Y3Ge5 (Fdd2) by r²SCAN → mean phonon frequency (Y) 140 cm-1, mean phonon frequency (Ge) 143 cm-1
CaPtIn (Pnma, No. 62) by r²SCAN → rms displacement along one axis at 0 K (Ca) 0.053 Å, rms displacement along one axis at 0 K (Pt) 0.035 Å, rms displacement along one axis at 0 K (In) 0.038 Å
Ba3Zr2MoO9 (C2/m, No. 12) by r2SCAN+U and HSE06 → static dielectric constant 36.6
Sr2GeSe2S2 (Ama2), at 600 K by r2SCAN+rVV10 → frequency below which heat is carried (50%) 32 cm-1, frequency below which heat is carried (90%) 101 cm-1